Simulation summary

- InVO2F4 (space group P2/c, No. 13): r²SCAN+rVV10 formation enthalpy -2.7 eV per atom
- CsCu3O2 (space group P-3m1, No. 164): r2SCAN meta-GGA formation enthalpy -0.8 eV per atom
- DyFeSi (space group P4/nmm, No. 129), compare: mixture: PBEsol against the same mixture formation energy with respect to competing phases (PBEsol) -98 meV atom⁻¹
- KGd2Ru8Si4As4 (space group P4/mmm): r2SCAN meta-GGA (remark: the magnetic order is undecided) total magnetic moment per atom 0.0 μB/atom